First-principles data

Calculations on Zn on Al's site next to Zn on Al's site in wurtzite AlN [P63mc] (charge -1, spin 1/2, about Cs symmetry, nucleus: Al with 4 N at 1.86 to 1.90 Å, 1.86 Å from the atom with the most spin, mean of 2 alike) with PBEsol on HSE06 geometries (remark: the isotropic part lacks core polarization) yield a ²⁷Al isotropic hyperfine coupling constant of -15.2 MHz and an axial part b of the aluminum-27 hyperfine interaction (A∥ = A_iso + 2b) of 0.41 MHz.
With r2SCAN on HSE06 geometries, we obtain for Zr replacing Al paired with the H interstitial in sapphire (alumina) (charge -2, spin 1, about C3 symmetry, nucleus: Al with 1 H at 1.61 Å and 6 O at 1.88 to 2.15 Å, 3.4 Å from the atom with the most spin) (remark: the isotropic part lacks core polarization) a ²⁷Al isotropic hyperfine coupling constant of -5.08 MHz and an axial part b of the aluminum-27 hyperfine interaction (A∥ = A_iso + 2b) of -0.01 MHz.